Computed values

## In-Ga-O in the amorphous phase (In:Ga at. ratio 1:5), O atom (bonded to 1 In and 2 Ga; 3.79 Å from the defect) at an O vacancy holding two H (charge +2; as one H on metal and a hydroxyl; the missing O was bonded to 1 In and 2 Ga; nearest metals Ga at 1.8 Å, Ga at 1.9 Å, In at 2.5 Å, Ga at 3.2 Å and Ga at 3.6 Å)
DFT (r2SCAN) results
remark: such values missed their lab check; a learned potential made the glass
quadrupole coupling C_Q of ¹⁷O: 4.97 MHz
field-gradient asymmetry η: 0.71

## a-InGaZnO4 model prepared by cooling at 3 K/ps, O atom (bonded to 1 In and 2 Ga; to 1 In, 2 Ga and 1 Zn without the defect; 2.75 Å from the defect) at interstitial H (charge +1; as a hydroxyl; nearest metals Ga at 2.3 Å, Ga at 2.6 Å, In at 2.8 Å, Zn at 2.9 Å and In at 3.0 Å)
HSE06 on r²SCAN geometries results
remark: such values missed their lab check; a learned potential made the glass; includes a lasting rearrangement of the glass; the sign means little, as η is near 1
quadrupole coupling C_Q of ¹⁷O: 4.50 MHz